- reaction Al(N(CH3)2)2(iPr-amd)* → Al(N(CH3)2)(iPr-amd)* + N(CH3)2* on Al/Cu-terminated η2-CuAl(001) (axes b < c < a), iPr-amd: N,N'-diisopropylacetamidinate: harmonic transition-state theory on optB88-vdW//rev-vdW-DF2 (remark: the same calculation in rev-vdW-DF2 missed its lab check on barriers) log10 of the forward rate constant in s⁻¹ at 200 °C 8.8, log10 of the forward rate constant in s⁻¹ at 300 °C 9.5, log10 of the forward rate constant in s⁻¹ at 400 °C 10.0, log10 of the reverse reaction rate per site in s⁻¹ at unit coverages and 300 °C 7.8, base-10 logarithm of the reactive sticking coefficient at 300 °C 0.0
- elementary step Al(CH3)2Cl* + RuCl4* → Al(CH3)2Cl2* + RuCl3* on Al/Ru-terminated RuAl(110): harmonic transition-state theory on optB88-vdW//rev-vdW-DF2 (remark: the same calculation in rev-vdW-DF2 missed its lab check on barriers; close to its periodic image, so may depend on the cell's size; only an estimate, as no saddle converged; further bonds break past the saddle) common logarithm of the rate constant of the forward reaction in s⁻¹ per site, at 200 °C and unit coverages -2.6, common logarithm of the rate constant of the forward reaction in s⁻¹ per site, at 300 °C and unit coverages 0.1, common logarithm of the rate constant of the forward reaction in s⁻¹ per site, at 400 °C and unit coverages 2.0
- cleavage of AlHI* into AlH* and I* on the Al/Cu-terminated (101) surface of θ-phase CuAl2: harmonic transition-state theory on optB88-vdW//rev-vdW-DF2 (remark: the same calculation in rev-vdW-DF2 missed its lab check on barriers) log10 of the forward rate constant in s⁻¹ at 200 °C 9.4, log10 of the forward rate constant in s⁻¹ at 300 °C 9.8, log10 of the forward rate constant in s⁻¹ at 400 °C 10.2, log10 of the reverse reaction rate per site in s⁻¹ at unit coverages and 300 °C 9.1
- reaction Ti(CH3)Cl3* → Ti(CH3)Cl2* + Cl* on Al-terminated γ-TiAl(110) precovered with 17.5 Al per nm², 1.37 nm² surface supercell: harmonic transition-state theory on optB88-vdW//rev-vdW-DF2 (remark: the same calculation in rev-vdW-DF2 missed its lab check on clean surfaces' barriers; DFT didn't follow the whole path; may be too fast, as any rise to the separated fragments isn't counted) log10 of the forward rate constant in s⁻¹ at 200 °C 11.4, log10 of the forward rate constant in s⁻¹ at 300 °C 11.6, log10 of the forward rate constant in s⁻¹ at 400 °C 11.7, base-10 logarithm of the reactive sticking coefficient at 300 °C -0.2
- reaction Mo(CH2CHCH2)Cp(CO)2* + O* → MoCp(CO)2* + CH2CH(CH2)O* on Mo(110) precovered with 4.6 O per nm², 1.75 nm² surface supercell: harmonic transition-state theory on RPBE//rev-vdW-DF2 (remark: only an estimate, as no saddle converged; may be too fast, as any rise to the separated fragments isn't counted) common logarithm of the rate constant of the forward reaction in s⁻¹ per site, at 200 °C and unit coverages -5.4, common logarithm of the rate constant of the forward reaction in s⁻¹ per site, at 300 °C and unit coverages -2.0, common logarithm of the rate constant of the forward reaction in s⁻¹ per site, at 400 °C and unit coverages 0.3
- surface reaction HCHO(ads) → HCO(ads) + H(ads) on Rh(111) precovered with 1.9 ethylcyclopentadienyl groups per nm², 1.57 nm² surface supercell: harmonic transition-state theory on RPBE//rev-vdW-DF2 log10 of the forward rate constant in s⁻¹ at 200 °C 12.2, log10 of the forward rate constant in s⁻¹ at 300 °C 12.3, log10 of the forward rate constant in s⁻¹ at 400 °C 12.4, log10 of the reverse reaction rate per site in s⁻¹ at unit coverages and 300 °C 6.6
- SiH3Cl* → SiH2Cl* + H* on NiSi(111) (Ni/Si-terminated) with 1.3 nm⁻² of preadsorbed N,N'-diisopropylacetamidinate, 1.54 nm² cell, iPr-amd: N,N'-diisopropylacetamidinate: harmonic transition-state theory on RPBE//rev-vdW-DF2 (remark: an adsorbed state may be short-lived; getting through the layer probably has a higher barrier; no saddle, as the path falls straight to the products; the reactant is unbound in this method, so this means little) log10 of the forward rate constant in s⁻¹ at 200 °C 0.9, log10 of the forward rate constant in s⁻¹ at 300 °C 2.7, log10 of the forward rate constant in s⁻¹ at 400 °C 4.0
- reaction SiH3N(CH3)2* → N(CH3)2* + SiH3* on Si-terminated CoSi2(111) precovered with 4.0 (Cp) per nm², 1.49 nm² surface supercell: harmonic transition-state theory on rev-vdW-DF2 (remark: this method missed its lab check on clean surfaces' barriers; an adsorbed state may be short-lived; the layer has a lower arrangement that the search missed; the barrier may be too high, as the path starts above the reactants' lowest state; the barrier may be too low, as DFT didn't follow the whole path; may be too fast, as any rise to the separated fragments isn't counted) log10 of the forward rate constant in s⁻¹ at 200 °C -13.4, log10 of the forward rate constant in s⁻¹ at 300 °C -8.8, log10 of the forward rate constant in s⁻¹ at 400 °C -5.6